HSE06 gives a defect pair of a substitutional Li impurity at the Al site and a substitutional Mg impurity at the Al site (Li(Al)–Mg(Al)) in wurtzite AlN (space group P6_3mc) (charge 0, spin 3/2, about Cs symmetry, nucleus: N with 2 Al at 1.86 Å, 1 Li at 1.97 Å and 1 Mg at 2.08 Å, with the most spin) an isotropic ¹⁴N hyperfine coupling a of 6.19 MHz, an axial ¹⁴N hyperfine coupling b (A∥ = a + 2b) of 11.4 MHz, a quadrupole coupling eQVzz/h of ¹⁴N of 5.74 MHz, a field-gradient asymmetry η of 0.16, a net spin on the atom (in its Voronoi cell) of 0.755 electrons and a net s spin on the atom (in its PAW sphere) of 0.016 electrons.
HSE06 gives a defect pair of a substitutional Al impurity at the B site and N on the B site (Al(B)–N(B)) in h-BN (space group P6_3/mmc) (at the measured lattice, charge -1, spin 1/2, about C1 symmetry, nucleus: N with 3 B at 1.44 to 1.50 Å, 1.5 Å from the atom with the most spin) (remark: this charge is never the stable one; a lower, rearranged state exists) an isotropic ¹⁴N hyperfine coupling a of 25.4 MHz, an axial ¹⁴N hyperfine coupling b (A∥ = a + 2b) of 4.05 MHz, a quadrupole coupling eQVzz/h of ¹⁴N of 0.78 MHz, a field-gradient asymmetry η of 0.76, a net spin on the atom (in its Voronoi cell) of 0.083 electrons and a net s spin on the atom (in its PAW sphere) of 0.008 electrons.
PBEsol on HSE06 geometries predicts that a substitutional Re impurity at the Ga site (Re(Ga)) in hexagonal GaN (charge +3, spin 1/2, about Cs symmetry, nucleus: N with 1 Re at 1.87 Å and 3 Ga at 2.05 to 2.11 Å, 1.87 Å from the atom with the most spin, mean of 2 alike) has an isotropic ¹⁴N hyperfine coupling a of -1.15 MHz, an axial ¹⁴N hyperfine coupling b (A∥ = a + 2b) of 2.76 MHz, a quadrupole coupling eQVzz/h of ¹⁴N of -0.53 MHz and a net spin on the atom (in its Voronoi cell) of 0.055 electrons.
r²SCAN on HSE06 geometries gives interstitial Ir in beta-Si3N4 (space group P63/m) (charge +2, spin 1/2, about Ci symmetry, nucleus: N with 3 Si at 1.75 to 1.76 Å and 1 Ir at 2.53 Å, 2.53 Å from the atom with the most spin, mean of 2 alike) (remark: in a test radical the isotropic part was over 25% off the all-electron value) an isotropic ¹⁴N hyperfine coupling a of 23.3 MHz and an axial ¹⁴N hyperfine coupling b (A∥ = a + 2b) of 6.84 MHz.